Calculated properties

r²SCAN+rVV10 gives a single pseudomorphic atomic layer of Pd on Cu(111) (remark: the added element's arrangement is assumed) an ε_d − E_F of surface-layer Pd of -2.60 eV.